Calculated properties

compound  functional  remark  result
BaSnO<sub>3</sub>(100) with a Ba<sub>5</sub>Sb<sub>4</sub>(100) overlayer  r2SCAN+rVV10  -  W<sub>sep</sub> 1.58 J/m2; shortest distance across the interface 2.59 Å; interfacial dipole energy 0.752 eV
Cu<sub>2</sub>ZnSiTe<sub>4</sub>(001) with a La<sub>4</sub>O<sub>4</sub>Se<sub>3</sub>(100) overlayer  r2SCAN+rVV10  -  W<sub>sep</sub> 0.500 J/m2; shortest distance across the interface 1.85 Å; interfacial dipole energy -1.02 eV
R-3m Ti5Al2C3(0001) on P6/mmm MgB2(0001)  r2SCAN+rVV10  -  W<sub>sep</sub> 8.06 J/m2; shortest distance across the interface 2.42 Å; Φ(film) − Φ(substrate) -1.21 eV
ZnGa<sub>2</sub>O<sub>4</sub>(110) with a Ca<sub>3</sub>WO<sub>6</sub>(10-1) overlayer  r2SCAN+rVV10  -  W<sub>sep</sub> 2.38 J/m2; shortest distance across the interface 1.86 Å; interfacial dipole energy -1.60 eV
GaAs(100) with a Cu<sub>2</sub>ZnGeSe<sub>4</sub>(001) overlayer  r2SCAN+rVV10  -  W<sub>sep</sub> 1.31 J/m2; shortest distance across the interface 2.33 Å; interfacial dipole energy -0.461 eV
NiAl(110)/LaAlO<sub>3</sub>(10−14) (rhombohedral perovskite structure) interface  r2SCAN+rVV10  this method failed a lab check: a work of adhesion's change between two substrates  W<sub>sep</sub> 1.11 J/m2; W<sub>ad</sub> (capped at 2γ_metal) 1.11 J/m2; equilibrium wetting angle θ<sub>eq</sub> 116 degrees
P21/c Co2Al9(101) on R-3m Sb(0001)  r2SCAN+rVV10  -  W<sub>sep</sub> 1.19 J/m2; shortest distance across the interface 2.40 Å; Φ(film) − Φ(substrate) 0.0641 eV
Mg<sub>2</sub>NF(001) with a V(100) overlayer  r2SCAN+rVV10  this method failed a lab check: work of separation  W<sub>sep</sub> 2.43 J/m2
CuAlP<sub>2</sub>Se<sub>6</sub> bilayer  r2SCAN+rVV10  this method failed a lab check: work of separation  work of separation W<sub>sep</sub> 0.283 J/m2
Fm-3m Al(111) on P-3m1 SnS2(0001), fit 2  r2SCAN+rVV10  this method failed a lab check: work of separation  W<sub>sep</sub> 1.36 J/m2
InVO<sub>4</sub>(010) with an Ag<sub>2</sub>GeS<sub>3</sub>(010) overlayer  r2SCAN+rVV10  -  W<sub>sep</sub> 0.402 J/m2; shortest distance across the interface 1.86 Å; interfacial dipole energy -0.302 eV
I4/mmm Sr2ZnN2(001) on Fm-3m CaS(100)  r2SCAN+rVV10  -  W<sub>sep</sub> 1.45 J/m2; shortest distance across the interface 2.56 Å; interfacial dipole energy -2.49 eV